Fe3Pt2Pd3Mn4 (P2/m); PBEsol (remark: not the ground state); mean distance from the Mn site to its 12 nearest neighbours: 2.672 Å
Cd2SeTe (P-4m2); PBEsol; volume: 31 Å³/atom
Mg7SeSTe5 (Cm); LDA; formation energy: -1.0 eV/atom
Na2HCl (R-3m), (10-10) in-plane biaxial strain of +0.5%; HSE06@PBE; calculated band gap: 5.0 eV
NiSi2 (Fm-3m), under biaxial strain of +3% in the (001) plane, other dimensions fixed; PBE (remark: without LO-TO splitting); highest zone-center phonon frequency: 295 cm-1
SrPbHf2Se6 (Amm2); PBE; hole mass (harmonic mean over directions): 0.262 m_e
Al4P3As (Amm2), using the Ga4P3As cell parameters; HSE06@PBE; calculated band gap: 2.0 eV
HfNb2N3 (P-3m1); optB88-vdW; density of states within about 0.2 eV of the Fermi level: 0.423 states/eV per atom